DFT results

Task: estimate the ωB97M-V//r2SCAN+rVV10 result for the reaction Si-H* + Hf(NMe2)4 → Si-NMe2* + HfH(NMe2)3 (Hf(NMe2)4 = tetrakis(dimethylamido)hafnium) on (0001) face of 4H-SiC with a single hydrogen atom on every outermost silicon (lateral cell area: 0.98 nm²) (remark: not checked against measurements; on the hexagonally stacked one of this polytype's two terraces).
Answer: reaction energy (from the separated reactants to the separated products) 0.64 eV

Q: What does RPBE//rev-vdW-DF2 give for dissociation of adsorbed CH3CHCH2 into CH3CHCH* and H* on Si-terminated TaSi2(10-12) (remark: not checked against measurements)?
A: The reaction energy (each species adsorbed separately) is -0.11 eV.

Q: What does r2SCAN+rVV10//rev-vdW-DF2 give for the reaction Al(acac)Cl2* → AlCl2* + acac* on Al/Ni-terminated NiAl(110) (acac: acetylacetonate) (remark: this method puts whole depositions too far uphill)?
A: The reaction energy (each species adsorbed separately) is 0.57 eV.

Task: estimate the optB88-vdW//rev-vdW-DF2 result for the step in which adsorbed Mo(CH2CHCH2) and adsorbed O react to give adsorbed Mo(CH2CCH2) and adsorbed OH on Mo(111) (remark: this method puts whole depositions too far uphill).
Answer: reaction energy (each species adsorbed separately) 0.62 eV

Q: What does RPBE//rev-vdW-DF2 give for the HBr(a) → Br(a) + H(a) dissociation step on the Si-terminated Mo5Si3(110) facet (remark: not checked against measurements)?
A: The reaction energy (each species adsorbed separately) is -1.81 eV.

Task: estimate the optB88-vdW//rev-vdW-DF2 result for the reaction RuO(MeCp)* → Ru(MeCp)* + O* on Ru(0001) (remark: this method puts whole depositions too far uphill).
Answer: reaction energy (each species adsorbed separately) -0.65 eV

Q: What does HSE06-D3(BJ)//r2SCAN+rVV10 give for the reaction GaCl3(g) → GaCl2* + Cl* (dissociative adsorption; the two halves go to the two atoms of one dimer) at whichever two nearby dimer atoms give the lowest path (bare Si and bare Si) on clean Si(001)-2×1 (2.36 nm² cell) (remark: not checked against measurements)?
A: The reaction energy (from the separated reactants to the product) is -3.06 eV.

Task: estimate the r2SCAN+rVV10 result for the reaction Ru(EtCp)2 → C14H17Ru* + H* (by C-H scission, on the surface's metal atoms; Ru(EtCp)2 = bis(ethylcyclopentadienyl)ruthenium) at a full inhibitor layer of dichlorodimethylsilane (bound by SiMe2Cl2 → SiC2H6Cl* + Cl*; 1.7 per nm²), less one molecule per cell, on pristine (100) surface of TiN (lateral cell area: 1.78 nm²) (remark: not checked against measurements; its electronic state is in doubt; other bonds change too).
Answer: reaction energy (from the separated reactants to the adsorbed products) -0.32 eV

Q: What does r2SCAN+rVV10//rev-vdW-DF2 give for the surface reaction CH3C(CH2)CH3_ads → CH3C(CH2)CH2_ads + H_ads on single-crystal W(110) (remark: not checked against measurements)?
A: The reaction energy (each species adsorbed separately) is -1.12 eV.

Task: estimate the ωB97M-V//r2SCAN+rVV10 result for the reaction [C8H11O2Si]* + Ru(tmm)(CO)3 → [C8H11O2Si]Ru(tmm)(CO)2* + CO (Ru(tmm)(CO)3 = tricarbonyl(trimethylenemethane)ruthenium) at a full inhibitor layer of trimethoxy(phenyl)silane (bound by SiPh(OMe)3 + H* → SiC8H11O2* + CH4O; 2.1 per nm²), less one molecule per cell, on a-SiO2 with an OH site density of 4.1 sites/nm² (lateral cell area: 1.45 nm²) (remark: not checked against measurements; one patch of a glass that a learned potential made; the reference layer relaxed to a lower form; the slab has a lower form).
Answer: reaction energy (from the separated reactants to the adsorbed products) 1.07 eV

Task: estimate the optB88-vdW//rev-vdW-DF2 result for the reaction Co(iPr-dad)* → Co* + iPr-dad* on Al/Co-terminated CoAl(110) (iPr-dad: 1,4-diisopropyl-1,4-diazabutadiene) (remark: this method puts whole depositions too far uphill; the program warned about an electronic state).
Answer: reaction energy (each species adsorbed separately) -0.49 eV

Task: estimate the ωB97M-V//r2SCAN+rVV10 result for the reaction SiH4(g) + Cl* → SiH3* + HCl(g) (exchange with a surface group; the two bonds swap partners) at a surface Ge atom next to Si on Si(001)-2x1:Cl (2.36 nm² slab cell) (remark: not checked against measurements; other bonds change too).
Answer: reaction energy (from the separated reactants to the separated products) 0.18 eV and reaction energy (from the separated reactants to the adsorbed products, before desorption) 0.25 eV

Q: What does r2SCAN+rVV10//rev-vdW-DF2 give for the reaction MoI4* + Si* → MoI3* + SiI* on Si-terminated hexagonal MoSi2(10-11) (remark: this method puts whole depositions too far uphill; the surface itself rearranges)?
A: The reaction energy (each species adsorbed separately) is -0.21 eV.

Task: estimate the rev-vdW-DF2 result for fluorine loss from adsorbed SiH2F (SiH2F* → SiH2* + F*) on the Si/Ti-terminated C54-TiSi2(131) slab with bulk axes a < b < c (remark: not checked against measurements).
Answer: reaction energy (each species adsorbed separately) -0.58 eV

Task: estimate the r2SCAN+rVV10//rev-vdW-DF2 result for the reaction CH3NH* → CH3* + NH* on Co(0001) (remark: not checked against measurements).
Answer: reaction energy (each species adsorbed separately) -0.54 eV

Q: What does r2SCAN+rVV10 give for the reaction [C4H9S]* + HfCl4 → Cl* + [C4H9S]HfCl3 at a full inhibitor layer of butanethiol (bound by BuSH → C4H9S* + ½ H2; 5.4 per nm²), less one molecule per cell, on bare Pt(111) (1.67 nm² cell) (remark: not checked against measurements)?
A: The reaction energy (from the separated reactants to the separated products) is 1.20 eV.